HSE06 gives a substitutional carbon impurity at the silicon site next to interstitial oxygen (C_Si–Oᵢ) in α-quartz SiO₂ [P3₂21] (charge +1, spin 1/2, about C1 symmetry, nucleus: Si with 4 O at 1.60 to 1.61 Å, 3.51 Å from the atom with the most spin) (remark: the isotropic part lacks core polarization) an isotropic ²⁹Si hyperfine coupling a of 0.28 MHz and an axial ²⁹Si hyperfine coupling b (A∥ = a + 2b) of -0.33 MHz. r²SCAN predicts that interstitial aluminum (Alᵢ) in Mo₃Al [Pm3̄n] (remark: a host atom left its site as it relaxed; another form may be the real one) has a relaxation volume (216-site supercell) of 22.9 Å³ and a distance from the defect atom to the nearest Mo atom of 2.21 Å. RPBE//r2SCAN+rVV10 predicts that the reaction H2O(g) → O(surface) + H2(g) on initially bare Ge(100), with buckled dimers (p(2×2)), after adsorbing 1.6 O per nm² (1.28 nm² cell) (remark: r2SCAN+rVV10 missed its lab check on metals; a rebuilt layer, which a real surface needn't reach) has a mean reaction energy (from zero up to this coverage) of 0.35 eV. r2SCAN+rVV10 predicts that a supported Mo_4 cluster on bare GaN(101̄0) (lowest-energy isomer identified, without surface reaction) (remark: this method missed its lab check; rests on an intact structure that is metastable against reacting with the surface) has a binding energy per atom against isolated adatoms (positive if bound) of 1.21 eV, an energy to detach one atom as an isolated adatom of 1.85 eV, an energy per atom relative to the bulk metal of 2.17 eV, a binding energy per atom against free atoms (positive if bound) of 3.82 eV and an energy to split into adsorbed clusters of 2 and 2 atoms of 1.00 eV.